First-principles data

Compound & Symmetry & Case & Functional & Remark & Result \\
\hline
LaAgOSe & P4/nmm & +1% uniaxial strain along [001] & MACE-MPA-0 (machine-learned potential) & - & energy relative to the unstrained cell 0.354 meV/atom; uniaxial stress, positive in tension 0.570 GPa \\
W$_3$MoS$_4$O$_4$ & Pm & -1% uniaxial strain along [100] & optB88-vdW & - & energy relative to the unstrained cell 1.466 meV/atom; uniaxial stress, positive in tension -3.155 GPa \\
AlSCl & P3m1 & +1% uniaxial strain along [1-100] & r2SCAN+D3(BJ) & - & energy relative to the unstrained cell 0.616 meV/atom; uniaxial stress, positive in tension 0.851 GPa \\
antiperovskite Ca$_3$SnO & - & -1.5% uniaxial strain along [111] & r2SCAN & - & energy relative to the unstrained cell 2.055 meV/atom; uniaxial stress, positive in tension -1.979 GPa \\
tungstenite (WS$_2$) & P6$_3$/mmc & -1% uniaxial strain along [1-100] & r2SCAN+D3(BJ) & - & energy relative to the unstrained cell 1.439 meV/atom; uniaxial stress, positive in tension -2.499 GPa \\
ZnTiF$_6$ & Fm$\bar{3}$m & +3% biaxial strain in the (001) plane, other dimensions held & PET-MAD-S 1.6 (machine-learned potential) & - & energy relative to the unstrained cell 16.11 meV/atom; mean in-plane stress, positive in tension 5.317 GPa \\
Ba$_3$In$_2$O$_6$ & I4/mmm & +2% uniaxial strain along [110], other dimensions held & r2SCAN & - & energy relative to the unstrained cell 4.107 meV/atom; uniaxial stress, positive in tension 3.715 GPa \\
rock-salt SrO & Fm-3m & -0.5% uniaxial strain along [110] & PBEsol & - & energy relative to the unstrained cell 0.206 meV/atom; uniaxial stress, positive in tension -0.723 GPa \\
HfPtPdCu & I$\bar{4}$m2 & +1.6% biaxial strain in the (001) plane & PBEsol & doubtful & energy relative to the unstrained cell 6.322 meV/atom \\
PbAt$_2$ & P6$_3$mc & +2.4% uniaxial strain along [11-20], other dimensions held & rVV10 & - & energy relative to the unstrained cell 2.006 meV/atom; uniaxial stress, positive in tension 0.590 GPa \\
Si4C3Ge & P-43m & -3% biaxial strain in the (001) plane & PBEsol & - & energy relative to the unstrained cell 22.26 meV/atom; mean in-plane stress, positive in tension -9.795 GPa \\
Ga2Al4N3As3 & Cm & +1.6% uniaxial strain along [100] & PET-MAD-S 1.6 (machine-learned potential) & doubtful: this method may have relaxed the cell to another structure than the given one & energy relative to the unstrained cell -1.176 meV/atom; uniaxial stress, positive in tension -2.720 GPa \\
Ge2SiC & Pmm2 & +1.5% biaxial strain in the (001) plane & r2SCAN+D3(BJ)-ATM & doubtful: the k-mesh, or the interpolation on it, may be too coarse & energy relative to the unstrained cell 4.758 meV/atom; mean in-plane stress, positive in tension 3.108 GPa \\
4H-SiC & P6$_3$mc & -0.5% biaxial strain in the (11-20) plane & MEAM (force field) & - & energy relative to the unstrained cell 0.807 meV/atom; mean in-plane stress, positive in tension -2.508 GPa \\
titanite-type CaGe$_2$O$_5$ & C2/c & -3% uniaxial strain along [010], other dimensions held & PBEsol & - & energy relative to the unstrained cell 9.611 meV/atom; uniaxial stress, positive in tension -9.154 GPa \\
Ca$_2$PbBr$_6$ & C2/m & +2.4% biaxial strain in the (001) plane & r2SCAN+D3(BJ) & - & energy relative to the unstrained cell 3.405 meV/atom; mean in-plane stress, positive in tension 0.651 GPa \\
GeSi$_5$C$_2$ & Pmm2 & +3.6% uniaxial strain along [100] & HSE06 & - & energy relative to the unstrained cell 13.56 meV/atom; uniaxial stress, positive in tension 7.972 GPa \\
Al$_2$SSe$_2$ & Cc & -1% biaxial strain in the (010) plane & PBEsol & - & energy relative to the unstrained cell 1.041 meV/atom; mean in-plane stress, positive in tension -0.718 GPa \\
Ruddlesden-Popper Ba$_2$SnO$_4$ & I4/mmm & +1% uniaxial strain along [001], other dimensions held & PET-OMAD-S (machine-learned potential) & - & energy relative to the unstrained cell 0.918 meV/atom; uniaxial stress, positive in tension 1.787 GPa \\
InBiO$_4$ & Cmmm & +1.5% biaxial strain in the (001) plane & LDA & - & energy relative to the unstrained cell 3.811 meV/atom; mean in-plane stress, positive in tension 3.353 GPa \\
GaAl$_2$P$_2$As & I$\bar{4}$m2 & +4.5% uniaxial strain along [110] & rSCAN & - & energy relative to the unstrained cell 12.80 meV/atom; uniaxial stress, positive in tension 4.505 GPa \\
Sn$_3$Ge$_5$ & P$\bar{4}$m2 & +1.5% biaxial strain in the (110) plane & HSE06 & - & energy relative to the unstrained cell 3.873 meV/atom; mean in-plane stress, positive in tension 1.489 GPa \\
Sc$_4$Se$_3$STe$_2$ & C2 & +1% biaxial strain in the (010) plane & r2SCAN & - & energy relative to the unstrained cell 2.038 meV/atom; mean in-plane stress, positive in tension 1.213 GPa \\
Heusler MnCo$_2$Si & Fm$\bar{3}$m & +3% biaxial strain in the (110) plane & MACE-MPA-0 (machine-learned potential) & - & energy relative to the unstrained cell 22.31 meV/atom; mean in-plane stress, positive in tension 9.909 GPa \\
Ag$_2$B$_2$SeTe$_3$ & C2 & -1.5% biaxial strain in the (001) plane & r2SCAN & - & energy relative to the unstrained cell 2.945 meV/atom; mean in-plane stress, positive in tension -1.419 GPa \\
Rb2LiBi & Cmcm & -2% biaxial strain in the (001) plane & LDA & - & energy relative to the unstrained cell 2.944 meV/atom; mean in-plane stress, positive in tension -0.609 GPa \\
Al$_2$O$_3$ & R3m & +1.5% biaxial strain in the (0001) plane & rigid-ion Morse (force field) & - & energy relative to the unstrained cell 6.361 meV/atom; mean in-plane stress, positive in tension 7.518 GPa \\
ScTiMn4 & F-43m & -2% biaxial strain in the (111) plane & PET-OMat-S (machine-learned potential) & - & energy relative to the unstrained cell 6.495 meV/atom; mean in-plane stress, positive in tension -4.175 GPa \\
Zr$_8$AgAuIn$_2$ & C2/m & +3% biaxial strain in the (001) plane & PBEsol & doubtful & energy relative to the unstrained cell 13.73 meV/atom \\
NaAlAsH & P63mc & +1% uniaxial strain along [11-20] & WC & - & energy relative to the unstrained cell 0.445 meV/atom; uniaxial stress, positive in tension 0.838 GPa \\
InAl$_4$P$_5$ & R3m & -0.5% biaxial strain in the (0001) plane & PET-OMAD-S (machine-learned potential) & - & energy relative to the unstrained cell 0.538 meV/atom; mean in-plane stress, positive in tension -0.823 GPa \\
Zn$_3$CdSSe$_2$Te & P1 & -0.8% uniaxial strain along [001] & Stillinger-Weber (force field) & - & energy relative to the unstrained cell 0.416 meV/atom; uniaxial stress, positive in tension -0.680 GPa \\